Simulation summary

As1 Cd1 Ge1 P1 (space group R3m, No. 160), silicon replacing arsenic, sublattice concentration 1/7 by DFT (PBEsol) -> density of states within about 0.4 eV of the Fermi level 0.367 states/eV per atom
Au7 Cs2 Rb2 Sn2 (space group R3m, No. 160) by LAK -> density of states within about 0.4 eV of the Fermi level 0.250 states/eV per atom